First-principles data

Zn_i near the amorphous SiO<sub>2</sub>/amorphous InGaZnO<sub>4</sub> interface, model 2 (6.6 Å into the amorphous InGaZnO4 from interface 2, bonded to 4 O at charge +2, Fermi level at the VBM of amorphous InGaZnO4, against hcp Zn) was studied in HSE (remark: one site in one model; includes a wider rearrangement of the stack; the defect moves or rebonds away from this site; not converged with the cell's size; a hybrid's energy for a metal is a doubtful reference; not checked against measurements), where its formation energy, charge state +2 equals -5.42 eV.